Calculated properties

r2SCAN meta-GGA predicts that orthorhombic Ga3LaSr [No. 63] has an interband ε2 (0.5 eV) of 18, an interband ε2 (0.75 eV) of 21, an interband ε2 (1 eV) of 23, an interband ε2 (1.25 eV) of 20, an interband ε2 (1.5 eV) of 18 and an interband ε2 (2 eV) of 19. r2SCAN meta-GGA gives Ca3ZrTa3N8 [R-3m] an interband ε2 (3 eV) of 9.9 and an interband ε2 (5 eV) of 3.4.